## the gas-phase reaction Ta(nBu)Cl4 → TaCl4 + nBu
a collision-limit estimate on PBE0-D3(BJ) results
remark: not checked against measurements
log10 of the upper limit to the high-pressure-limit rate constant (s⁻¹) at 200 °C: -3.0
log10 of the upper limit to the high-pressure-limit rate constant (s⁻¹) at 300 °C: 1.1
log10 of the upper limit to the high-pressure-limit rate constant (s⁻¹) at 400 °C: 3.9

## gas-phase reaction TiBr(OMe)3 → Ti(OMe)3 + Br
a collision-limit estimate on CCSD(T)//PBE0-D3(BJ) results
remark: not checked against measurements
log10 of the upper limit to the high-pressure-limit rate constant (s⁻¹) at 200 °C: -20.6
log10 of the upper limit to the high-pressure-limit rate constant (s⁻¹) at 300 °C: -13.7
log10 of the upper limit to the high-pressure-limit rate constant (s⁻¹) at 400 °C: -8.9

## gas-phase reaction WCl5 → WCl4 + Cl
a collision-limit estimate on PBE0-D3(BJ) results
remark: not checked against measurements; spin-orbit coupling is treated only roughly
log10 of the upper limit to the high-pressure-limit rate constant (s⁻¹) at 200 °C: -12.7
log10 of the upper limit to the high-pressure-limit rate constant (s⁻¹) at 300 °C: -7.6
log10 of the upper limit to the high-pressure-limit rate constant (s⁻¹) at 400 °C: -4.0

## the gas-phase reaction Ta(CF3)Cl4 → Ta(CF3)Cl3 + Cl
a collision-limit estimate on r2SCAN-D4//PBE0-D3(BJ) results
remark: not checked against measurements
log10 of the upper limit to the high-pressure-limit rate constant (s⁻¹) at 200 °C: -24.0
log10 of the upper limit to the high-pressure-limit rate constant (s⁻¹) at 300 °C: -16.8
log10 of the upper limit to the high-pressure-limit rate constant (s⁻¹) at 400 °C: -11.8

## the gas-phase reaction [CaH2]2 → 2 CaH2
a collision-limit estimate on r2SCAN-D4//PBE0-D3(BJ) results
remark: not checked against measurements
log10 of the upper limit to the high-pressure-limit rate constant (s⁻¹) at 200 °C: -8.2
log10 of the upper limit to the high-pressure-limit rate constant (s⁻¹) at 300 °C: -3.7
log10 of the upper limit to the high-pressure-limit rate constant (s⁻¹) at 400 °C: -0.6

## gas-phase reaction V(NH2)4 → V(NH2)3 + NH2
a collision-limit estimate on ωB97M-V//PBE0-D3(BJ) results
remark: not checked against measurements
log10 of the upper limit to the high-pressure-limit rate constant (s⁻¹) at 200 °C: -14.6
log10 of the upper limit to the high-pressure-limit rate constant (s⁻¹) at 300 °C: -8.7
log10 of the upper limit to the high-pressure-limit rate constant (s⁻¹) at 400 °C: -4.5

## gas-phase reaction PCl2(SH) → PCl2 + SH
a collision-limit estimate on r2SCAN-D4//PBE0-D3(BJ) results
remark: not checked against measurements
log10 of the upper limit to the high-pressure-limit rate constant (s⁻¹) at 200 °C: -10.2
log10 of the upper limit to the high-pressure-limit rate constant (s⁻¹) at 300 °C: -5.4
log10 of the upper limit to the high-pressure-limit rate constant (s⁻¹) at 400 °C: -2.1

## the gas-phase reaction LaCp2(NH2) → LaCp2 + NH2
a collision-limit estimate on r2SCAN-D4//PBE0-D3(BJ) results
remark: not checked against measurements
log10 of the upper limit to the high-pressure-limit rate constant (s⁻¹) at 200 °C: -24.7
log10 of the upper limit to the high-pressure-limit rate constant (s⁻¹) at 300 °C: -17.5
log10 of the upper limit to the high-pressure-limit rate constant (s⁻¹) at 400 °C: -12.5

## gas-phase reaction AlMe2(OMe) → AlMe2 + OMe
a collision-limit estimate on ωB97M-V//PBE0-D3(BJ) results
remark: not checked against measurements
log10 of the upper limit to the high-pressure-limit rate constant (s⁻¹) at 200 °C: -35.9
log10 of the upper limit to the high-pressure-limit rate constant (s⁻¹) at 300 °C: -26.5
log10 of the upper limit to the high-pressure-limit rate constant (s⁻¹) at 400 °C: -19.8

## gas-phase reaction TaCl4(OSiH3) → TaCl4 + OSiH3
a collision-limit estimate on r2SCAN-D4//PBE0-D3(BJ) results
remark: not checked against measurements
log10 of the upper limit to the high-pressure-limit rate constant (s⁻¹) at 200 °C: -29.8
log10 of the upper limit to the high-pressure-limit rate constant (s⁻¹) at 300 °C: -21.3
log10 of the upper limit to the high-pressure-limit rate constant (s⁻¹) at 400 °C: -15.3

## gas-phase reaction SiF3(acac) → SiF3 + acac, acac: acetylacetonato
a collision-limit estimate on CCSD(T)//PBE0-D3(BJ) results
remark: not checked against measurements
log10 of the upper limit to the high-pressure-limit rate constant (s⁻¹) at 200 °C: -30.0
log10 of the upper limit to the high-pressure-limit rate constant (s⁻¹) at 300 °C: -21.1
log10 of the upper limit to the high-pressure-limit rate constant (s⁻¹) at 400 °C: -14.9

## gas-phase reaction HfCl4(NH2Me) → HfCl4 + MeNH2
a collision-limit estimate on ωB97M(2)//PBE0-D3(BJ) results
remark: not checked against measurements
log10 of the upper limit to the high-pressure-limit rate constant (s⁻¹) at 200 °C: 5.5
log10 of the upper limit to the high-pressure-limit rate constant (s⁻¹) at 300 °C: 7.6
log10 of the upper limit to the high-pressure-limit rate constant (s⁻¹) at 400 °C: 9.1